| formula | system | theory | remark | result |
|---|---|---|---|---|
| amorphous InZnO_x (In/Zn = 5/1) | In atom (neighbours O at 2.11, 2.21, 2.22, 2.23 and 2.30 Å; H at 1.87 Å; nearest metal Zn at 3.08 Å; 1.87 Å from the defect) at interstitial H (charge -1; as H on metal; nearest metals In at 1.9 Å, In at 1.9 Å, Zn at 2.8 Å, Zn at 2.9 Å and In at 3.1 Å) | r2SCAN | such values missed their lab check, which had only other elements; a learned potential made the glass; usually not the lowest form at this charge; includes a lasting rearrangement of the glass | QCC C_Q for In-115 -179 MHz; electric field gradient asymmetry parameter 0.40 |
| gas-phase reaction InCl(OiPr)2 → InCl(OiPr) + OiPr | - | a collision-limit estimate on PBE0-D3(BJ) | not checked against measurements | upper-limit estimate of log10(k∞ / s⁻¹) at T = 200 °C -10.1; upper-limit estimate of log10(k∞ / s⁻¹) at T = 300 °C -4.7; upper-limit estimate of log10(k∞ / s⁻¹) at T = 400 °C -1.0 |
| amorphous HfO₂ with 6.7 OH per 100 Å² of surface | MoOF4 adsorbed, A = 1.19 nm² per cell | r2SCAN+rVV10 | includes a rearrangement of the surface; one patch of a glass that a learned potential made; the adsorbed molecule has a nearly broken bond | closest approach of the molecule's Mo to any surface O atom 1.85 Å; closest approach of the molecule's F to any surface Hf atom 2.05 Å; closest approach of the molecule's F to any surface H atom 1.78 Å; relative lengthening of the molecule's most elongated Mo-F bond upon adsorption 26 %; net Bader charge on the adsorbed molecule -0.42 e |
| bare Pt(111) surface | reaction HfCp2Me2 → Hf(C5H5)Me2* + C5H5* (HfCp2Me2 = bis(cyclopentadienyl)dimethylhafnium), at a gas pressure of 10 Pa, in a 1.07 nm² simulation cell | transition-state theory on optB88-vdW//r2SCAN+rVV10 | r2SCAN+rVV10 missed its lab check on sticking probabilities; a higher saddle may lie on the way; a lower, reacted state exists; its electronic state is in doubt | log10 of the rate constant from the adsorbed state in s⁻¹ at 250 °C 11.7 |
| Ba-doped monoclinic HfO₂ (P21/c) with Ba on 3.12% of cation sites and charge-compensating vacancies on 1.56% of O sites | in-plane lattice fixed to the polar phase's (111) plane at +1% biaxial strain, most stable orientation of this phase, one Hf₃₁BaO₆₃ special quasirandom structure | r2SCAN+rVV10 | not checked against measurements | calculated electronic band gap (counting any defect levels) 4.50 eV |
| zinc blende Ga₀.₇₅Sc₀.₂₅N in which O replaces 12.5% of the anions and 4.17% of the cation sites are vacant for charge compensation | relaxed lattice parameters and positions (zero stress), one Ga₃₄Sc₁₂N₄₂O₆ SQS, no configurational averaging | r2SCAN | not checked against measurements | lattice constant a 4.590 Å |
| Cu_Rh defect 2.2 Å below the Rh(111) surface | - | RPBE on rescaled rev-vdW-DF2 geometries | the same calculation in rev-vdW-DF2 missed its lab check on pure metals | ΔE_sub (Cu from Cu(s), Rh to Rh(s)) 0.25 eV; energy change on moving the impurity to this site from an equivalent site 4.3 Å below the surface -0.21 eV |
| reaction MoO2(acac)2(g) + 1/2 CH3OH(g) → Mo(s) + 4 CH3CHO(g) + 5/2 CO(g) | acac: acetylacetonate | optB88-vdW//rev-vdW-DF2 | this method missed its lab check, putting depositions too far uphill | ΔE_elec of reaction 6.32 eV; free energy change of the reaction at 200 °C, 1 bar of each gas 1.84 eV; free energy change of the reaction at 300 °C, 1 bar of each gas 1.01 eV; free energy change of the reaction at 400 °C, 1 bar of each gas 0.18 eV |
| interstitial H near the interface of SiO2 on the polar faces of 4H-SiC | 1.6 Å into the amorphous SiO2 from interface 1, the Si face, (0001), of 4H-SiC against SiO2, bonded to 1 O at charge +1, bonded to 1 Si at charge -1 | HISS | one site in one model; shallow levels aren't counted; its depth differs with its charge | equilibrium charge state for EF = E_VBM of 4H-SiC 1 e; most stable charge state when EF lies at the CBM of 4H-SiC -1 e |
| bare Ru(0001) | reaction [C6H15O3Si]* + RuCp2 → C5H5* + [C6H15O3Si]Ru(C5H5)* (RuCp2 = bis(cyclopentadienyl)ruthenium) at a full inhibitor layer of trimethoxy(propyl)silane (bound by Si(nPr)(OMe)3 → SiC6H15O3* + ½ H2; 1.9 per nm²), 1.57 nm² cell, gas at 10 Pa | transition-state theory on rev-vdW-DF2//r2SCAN+rVV10 | not checked against measurements; a structure isn't fully relaxed; from a constrained structure, not a true saddle; with estimated vibrations | log10 of the rate constant from the adsorbed state in s⁻¹ at 250 °C -30.7 |
| Si(100)-(2×1), with one Cl on each dimer atom | C atom (in C2H5; bonded to 2 H and C, and to Si of the surface) of reacted AlEt3 (split into C4H10AlCl (with Cl from the slab, with no bond to the surface) and C2H5 (on Si)), coverage 0.85 per nm² | PBEsol ΔSCF on r2SCAN+rVV10 geometries | its lab check passed, but had no case like this; other products may be lower | EB(C 1s) (adsorbate-free surface E_vac = 0, calibrated to one experimental line) 289.00 eV |
| gas-phase reaction PH2(SMe) → PH2 + SMe | - | CCSD(T)//PBE0-D3(BJ) | not checked against measurements | BDE at 298 K 261.5 kJ mol⁻¹ |